Calculated properties

HISS run on zinc-blende BeSe, iridium-for-beryllium substitution, 1 out of 27 finished: calculated energy of the lowest unoccupied state relative to the highest occupied state = 1.899 eV, total magnetic moment per cell = 3 μB, largest on-site spin moment = 1.687 μB
MACE-MPA-0+D3(BJ) (machine-learned potential) run on CsAu2As [Cmcm] finished: average volume per atom = 33.1 Å³/atom
DFT (LDA) run on Sn2SeSTe2 [Pm] finished: DOS within ~0.4 eV of EF = 0.302 states/eV per atom
MACE-MPA-0 (machine-learned potential) run on MnPt₂Pd₆ [#12] (remark: not the ground state) finished: Debye temperature from elastic constants = 285.6 K
DFT-PBEsol run on Ti₂MoAl₂ [#2] finished: average volume per atom = 15.6 Å³/atom
DFT (LDA) run on Mo3S2SeTe3 [Cm], Fe substituting for Mo (next to 1 S, 2 Se and 3 Te), 1 in 15 finished: total magnetic moment per cell = 0.000 μB, largest on-site spin moment = 0.000 μB
BLYP run on Cu2ZnSiS4 [Pmn21], I substituting for S (site 2 of 3), 1 in 16 (remark: doubtful: it includes the strain energy of another functional's geometry) finished: energy of substitution = 2.68 eV
DFT-PBEsol run on alpha-Sr₂VO₄(100), 3.8 Å slab finished: electron work function = 1.76 eV
r²SCAN+D3(BJ) run on InBiS [#12], two-dimensional (2D) nanosheet, thickness of 2 layers finished: ionization energy = 4.88 eV
DFT (r2SCAN) run on In3Ga3Al2P8 [Pm], Hg substituting for Ga (site 1 of 3), 1 in 6 finished: calculated widest band gap in the vicinity of the Fermi level = 1.182 eV, calculated energy of the lowest unoccupied state relative to the highest occupied state = 0.000 eV
DFT-PBEsol run on famatinite-type Cu₃AsSe₄, sulfur-for-selenium substitution, 1 out of 16 finished: DOS within ~0.4 eV of EF = 0.398 states/eV per atom
DFT (LDA) run on Ba₂Pt₅Au₅ [#47], silver-for-gold substitution (6-fold site), 1 out of 10 (remark: doubtful: it includes the strain energy of another functional's geometry) finished: energy of substitution = 0.22 eV
HSE12+SOC run on Au₃Cu₂Ge(110) [#123], 4.4 Å slab (remark: doubtful: it includes the strain energy of another functional's geometry) finished: E_surf = 0.88 J/m^2
DFT (r2SCAN) run on TaNb4Si3 [I4/mcm] finished: cell length a = 10.02 Å, unit cell dimension c = 5.092 Å, mass density = 8.272 g cm⁻³, mean nearest-neighbour (NN) spacing = 2.626 Å, min. internuclear distance = 2.546 Å
HISS run on ZrGa₂Al₃, (001)-oriented film, ~12 Å thick, indexed on the ordered crystal's axes finished: electron work function = 4.10 eV
DFT (r2SCAN) run on Ta2CrB6 [P6/mmm], Al substituting for B (site 1 of 2), 1 in 24 finished: energy of substitution = 4.66 eV
hybrid DFT (HSE06) run on Cu2HgO4 [I41/amd], neutral Hg vacancy, 28-atom cell, from the pure elements (remark: doubtful: it includes the strain energy of another functional's geometry) finished: formation energy = 4.13 eV
HSEsol run on RhNi₃ [#139] (remark: doubtful: the cells may be in different spin or electronic states, so their differences needn't come from the stated change) finished: DOS within ~0.2 eV of EF = 0.424 states/eV per atom, spin polarisation near the Fermi level = -46.05 %, largest on-site spin moment = 1.073 μB
HSE06+D3(BJ) run on TiSnS2Se2 [P3m1], P substituting for Se (site 3 of 4), 1 in 16 (remark: doubtful) finished: total magnetic moment per cell = 1 μB, largest on-site spin moment = 0.192 μB
hybrid DFT (HSE06) run on Cs3AuGe4 [Pmmn], (100) surface, 7.1 Å film finished: E_surf = 0.22 J/m^2
hybrid DFT (HSE06) run on In₂GaPSb₂ [#156], neutral vacant antimony site (next to 3 Ga and 1 In), 24-site supercell, all Δμ = 0 relative to the elemental phases (remark: doubtful: it includes the strain energy of another functional's geometry) finished: formation energy = 3.11 eV
DFT-PBEsol run on Hg₄ZnSe₂Te₃(112̄0) [#160], 8.9 Å slab finished: E_surf = 0.12 J/m^2
vdW-DF-cx run on Hf₂Te₃(101̄0) [#148], 7.9 Å slab finished: calculated energy gap = 0.00 eV
hybrid DFT (HSE06) run on Sc4InGaN2 [P-6m2], (11-20) surface, 6.4 Å film (remark: doubtful: it includes the strain energy of another functional's geometry) finished: E_surf = 1.47 J/m^2
hybrid DFT (HSE06) run on AuGaSe₂(101) [#84], 8.8 Å slab finished: calculated energy gap = 3.04 eV
PBEsol+D3(BJ) run on K₂HgTe₂(010) [#12], 14.1 Å slab finished: calculated smallest direct gap = 1.652 eV
LAK run on NaHCN₂ [#57], gallium-for-carbon substitution, 1 out of 8 (remark: doubtful: it includes the strain energy of another functional's geometry) finished: energy of substitution = 3.85 eV
DFT (r2SCAN) run on Hg₂SiS₄(101) [#121], 15.1 Å slab finished: electron affinity = 4.64 eV
PET-OMat-S (machine-learned potential) run on Hf3ZrS7Te [P3m1], Bi substituting for Zr, 1 in 4 (remark: doubtful: it includes the strain energy of another functional's geometry) finished: energy of substitution = 3.85 eV
AM05 run on TeSe₃O [#1], arsenic-for-selenium substitution (site 4 of 6), 1 out of 18 (remark: doubtful: it includes the strain energy of another functional's geometry) finished: energy of substitution = 1.10 eV
hybrid DFT (HSE06) run on In₃Al₃PAs₅ [#6], silicon-for-arsenic substitution (site 3 of 5), 1 out of 10 (remark: doubtful: it includes the strain energy of another functional's geometry) finished: energy of substitution = 1.98 eV
hybrid DFT (HSE06) run on TbPtP [#187] finished: DOS within ~0.2 eV of EF = 0.245 states/eV per atom, spin polarisation near the Fermi level = -0.64 %, largest on-site spin moment = 6.089 μB